Computed values

Task: estimate the r2SCAN result for YTaSn in P4/nmm.
Answer: 5p-projected electron count per Sn site in the occupied bands 3.1 and DOS-weighted average of E − EF over occupied Sn 5p states -2.64 eV

Task: estimate the HSE06 result for C17H17NO in P21.
Answer: theoretical direct gap Eg^dir 3.69 eV and theoretical Eg (with SOC) 3.69 eV

Q: What does r2SCAN give for LaMg3Pt in P21/m?
A: The absorption cross section per unit volume of a small sphere in water from 400 to 700 nm is 22 μm²/μm³ and the absorption cross section per unit volume of a small sphere in water from 700 to 1350 nm is 4.4 μm²/μm³.

Task: estimate the r2SCAN result for Zr4InAsN2 in P-6m2.
Answer: bare plasma frequency ωpl 3.07 eV, RMS Fermi velocity 4.02 ×10⁵ m/s, resistivity–mean free path product (ρλ) 23.1 ×10⁻¹⁶ Ω m², ωp,min 2.59 eV, max. plasma freq. 3.28 eV and resistivity–mean free path product along the best axis 20.9 ×10⁻¹⁶ Ω m²

Task: estimate the r2SCAN result for U6Co12Ge4C in Im-3m.
Answer: μ_0M_s 0.074 T and spin polarization P at the Fermi energy -17 %

Q: What does r2SCAN give for ordered Nb7W0.5Mo0.5 in Cmmm?
A: The average Bader volume of Nb is 17.4 Å^3, the average Bader volume of W is 21.0 Å^3 and the average Bader volume of Mo is 19.1 Å^3.

Q: What does r2SCAN give for Y10RuIn3 in P63/mmc?
A: The nearest-neighbour Y–Ru distance is 2.77 Å and the nearest-neighbour Y–In distance is 3.14 Å.

Q: What does r2SCAN give for Ba4ScRe2O12 in R-3m?
A: The net magnetization is 0.05 μB/atom.

Q: What does r2SCAN give for BaLaPd10 in Pmmm (remark: metallic, and in good metals electrons carry most of the heat)?
A: The Pugh's ratio B/G is 2.83, the longitudinal speed of sound is 4.27 km s⁻¹, the S-wave velocity VS is 2.10 km s⁻¹, the average acoustic velocity is 2.35 km s⁻¹, the characteristic Debye temperature Θ is 263 K and the minimum lattice contribution to the thermal conductivity is 0.66 W/m-K.

Q: What does r2SCAN give for Mg5CuAg4 in P4/mmm?
A: The second-order elastic constant C11 is 93.5 GPa, the second-order elastic constant C12 is 59.7 GPa, the second-order elastic constant C13 is 62.9 GPa, the second-order elastic constant C33 is 91.4 GPa, the second-order elastic constant C44 is 57.0 GPa and the second-order elastic constant C66 is 57.0 GPa.

Task: estimate the r2SCAN result for MnFe3P2 in Pmc21.
Answer: Mn 3d contribution to N(EF) in states per eV per Mn atom 0.43, Fe 3d contribution to N(EF) in states per eV per Fe atom 0.84 and P 3p contribution to N(EF) in states per eV per P atom 0.068

Q: What does r2SCAN give for CaPd4 in Imma?
A: The theoretical band gap is 0.00 eV.